Computed values

At the DFT-PBE level, BaAg2Al2 in I4/mmm shows a magnetic moment per atom of 0.00 μB per atom.
According to DFT-PBE, Co2MoCl7 in Cmcm has a magnetic moment per atom of 0.00 μB per atom.
According to DFT-r2SCAN, Sr2RuH5 in No. 123 has a magnetic moment per atom of 0.06 μB per atom.
According to r²SCAN+U, Al3CrO6 in No. 146 has a magnetic moment per atom of 0.00 μB per atom.
At the r²SCANh level, Mg5CdS6 in R3 shows a magnetic moment per atom of 0.00 μB per atom.
At the DFT-PBE level, chalcopyrite CuAlS2 in I-42d shows a magnetic moment per atom of 0.00 μB per atom.
According to DFT-r2SCAN, LiNi3Ga2O8 in R-3m has a magnetic moment per atom of 0.21 μB per atom.
At the DFT-r2SCAN level, TaCo2B4 in No. 131 shows a magnetic moment per atom of 0.00 μB per atom.